antipolar orthorhombic (Pbca) Hf0.5Zr0.5O2 with In on 12.5% of the cation sites and Ta on 12.5% of the cation sites, stress-free, one quasi-random Hf12Zr12In4Ta4O64 cell by r2SCAN (remark: not checked against measurements) → shortest lattice parameter of the pseudocubic cell 5.015 Å, length of the middle pseudocubic axis 5.077 Å, pseudocubic long-axis length 5.237 Å